Simulation summary

crystal	space group	functional	result
SbPO4	Cmcm, orthorhombic	r2SCAN shifted to the HSE06 gap	refractive index for 589 nm light polarised parallel to the a-axis 1.99; b-axis refractive index at 589 nm 1.90; nc(589 nm) 1.93
VWMo	Cm, monoclinic	r²SCAN	Bader partial charge averaged over V sites 0.74 e; Bader partial charge averaged over W sites -0.50 e; Bader partial charge averaged over Mo sites -0.25 e
C10H7F3O3	P-1, triclinic	r2SCAN+rVV10	stiffness coefficient c24 2.9 GPa; stiffness coefficient c25 -0.8 GPa; stiffness coefficient c26 -1.9 GPa; stiffness coefficient c34 4.0 GPa; stiffness coefficient c35 5.7 GPa; stiffness coefficient c36 0.9 GPa
BaHg2F6	P-31m, trigonal	r²SCAN	in-plane (ab) hole effective mass 6.8 m_e; effective hole mass along the crystallographic c axis 20 m_e
Zr4NiCu	Cmmm	r²SCAN	plasma frequency 3.30 eV; Fermi-surface rms average of vF 3.78 ×10⁵ m/s; resistivity–mean free path product (ρλ) 18.4 ×10⁻¹⁶ Ω m²; lowest Drude plasma frequency 3.18 eV; largest principal plasma frequency 3.40 eV; ρλ product along the best axis 17.6 ×10⁻¹⁶ Ω m²
C5H11NO5S	P-1	r2SCAN+rVV10	G-modulus 5.1 GPa; modulus of elasticity in tension 13.9 GPa; Poisson ratio (ν) 0.35; density 1.70 g/cm³; hydrostatic bulk modulus 14.9 GPa; elastic anisotropy index Aᵁ 5.7
AgGaAl6	P4/mmm	r²SCAN	ε2^inter(0.5 eV) 179; ε2^inter(0.75 eV) 103; ε2^inter(1 eV) 59; ε2^inter(1.25 eV) 47; ε2^inter(1.5 eV) 31; ε2^inter(2 eV) 16
Hf6RhBi2	P-62m, hexagonal	r²SCAN	bulk modulus B 124 GPa
NaBaUCl6	P-31c, trigonal	r2SCAN+U	average volume per atom 32.7 Å^3/atom
YAg4Zn2	I4/mmm, tetragonal	r²SCAN	average volume per atom 18.1 Å^3/atom
MnPd15Sb4	P4/mmm, tetragonal	r²SCAN	Fermi-level density of states 0.40 per eV per atom
Sc3P	Pnma, orthorhombic	r²SCAN	electron occupation of the 3d subshell per scandium atom 1.9; band center ε_3d − EF of occupied Sc states -1.32 eV; electron occupation of the 3p subshell per phosphorus atom 4.1; band center ε_3p − EF of occupied P states -3.78 eV
RbLiCuF6	Imma, orthorhombic	r²SCAN	average volume per atom 13.7 Å^3/atom
Y3CuSi2	Pnma	r²SCAN	Bader partial charge averaged over Y sites 1.58 e; Bader partial charge averaged over Cu sites -1.05 e; Bader partial charge averaged over Si sites -1.84 e
Na2Si2O5	P2_1/c, monoclinic	HSE06	calculated smallest valence-to-conduction band separation at the same k-point 6.43 eV; calculated SOC-corrected band gap 6.33 eV
Sr3Au4Si4	Immm, orthorhombic	r²SCAN	Fermi-level density of states 0.43 per eV per atom